p(2×1)-O/Mo(110) with O at 0.5 ML in 3-fold hollow sites, one impact of a neutral 25 eV Kr atom, incident along the normal, on a line that passes 0.97 Å from Mo 0.1 Å below the top and 1.70 Å from Mo at the top, slab at 0 K; r²SCAN molecular dynamics (remark: one trajectory, not a mean); kinetic energy of the atoms that stay (at the run's end, after 376 fs): 5.94 eV; gain in potential energy (at the run's end, after 376 fs): 8.66 eV; energy carried off by the damping that stands for the surrounding solid (at the run's end, after 376 fs): 7.76 eV
bare m-HfO2(-111) surface, one impact of a neutral 25 eV Cl atom, normal incidence, aimed 0.1 Å from the highest Hf atom, on a line passing 1.69 Å from O at the top and 0.10 Å from Hf 0.9 Å below the top, slab at 0 K; r²SCAN molecular dynamics (remark: the total energy wasn't well conserved; one trajectory, not a mean); kinetic energy of the atoms that stay (at the run's end, after 539 fs): 4.26 eV; gain in potential energy (at the run's end, after 539 fs): 4.72 eV; energy carried off by the damping that stands for the surrounding solid (at the run's end, after 539 fs): 6.51 eV
Cl/Si(100) at a coverage of 10.2 atoms/nm² (starting from the clean p(2×2) buckled-dimer surface), one impact of a neutral 50 eV Ar atom, incidence 0° from the normal, target 0.1 Å from the outermost atom, Cl, straight path 0.10 Å from Cl elevated 1.0 Å above the top and 1.68 Å from Si at the top, T_slab = 0 K; r²SCAN molecular dynamics (remark: one trajectory, not a mean); kinetic energy of the atoms that stay (at the run's end, after 520 fs): 12.40 eV; gain in potential energy (at the run's end, after 520 fs): 23.34 eV; energy carried off by the damping that stands for the surrounding solid (at the run's end, after 520 fs): 12.60 eV
unsupported monolayer graphene, one impact of a neutral 15 eV Ar atom, incidence along the surface normal, lateral distance 1.10 Å to one C at the top and 1.11 Å to another C at the top, slab temperature 0 K; r²SCAN molecular dynamics (remark: one trajectory, not a mean); kinetic energy of the atoms that stay (at the run's end, after 152 fs): 8.59 eV; gain in potential energy (at the run's end, after 152 fs): 4.11 eV; energy carried off by the damping that stands for the surrounding solid (at the run's end, after 152 fs): 0.94 eV